DFT results

[DFT (PBEsol)] Sn2Si3GeC4 in P3m1 (remark: doubtful: it includes the strain energy of another functional's geometry): ΔH_mix relative to Sn2Si3C5 (P3m1) and Sn2Si3Ge5 (P3m1) = -29.15 meV/atom